Computed values

At the RPBE//rev-vdW-DF2 level, the reaction SiHCl3* → SiCl3* + H* on Si-terminated NiSi2(111) precovered with 5.2 CH2CHCH2 per nm² (1.15 nm² cell) (remark: the surface itself rearranges; the layer has a lower arrangement that the search missed; the search may have missed a lower arrangement of the layer; no saddle was found on the path; the reactant is unbound in this method, so this means little) shows a peak energy of the proposed reaction pathway with respect to the adsorbed reactant of 1.46 eV.